Computed values

1. PbSi5Ge6 (space group C222): DFT (r2SCAN) formation energy from the elements 0.09 eV atom⁻¹
2. cubic Mg₂Ge: DFT (PBEsol) formation energy from the elements -0.29 eV atom⁻¹ [measured: formation enthalpy = -114 kJ/mol]